Within r2SCAN+rVV10, fcc Ni (100) deposited on hexagonal LaZn₅ (112̄1) is found to have an ideal work of separation of 3.56 J/m^2, a shortest nearest-neighbour distance across the interface of 2.32 Å and a CPD of 1.21 eV. LiCu4 [I4/m] was studied in r²SCAN, where its ρ_calc equals 7.50 g/cm3, its energy relative to the most stable decomposition products equals 17 meV atom⁻¹, its E_coh equals 3.44 eV/atom and its Fermi-level density of states equals 0.27 per eV per atom. R-3c LaAlO3(11-20) on P3221 SiO2(10-10), fit 2 was studied in r2SCAN+rVV10, where its shortest nearest-neighbour distance across the interface equals 1.60 Å. Within r2SCAN+rVV10, cubic Ir (111) deposited on cubic TiIr₃ (111) is found to have an ideal work of separation of 6.14 J/m^2, a shortest nearest-neighbour distance across the interface of 2.66 Å and a CPD of 0.516 eV.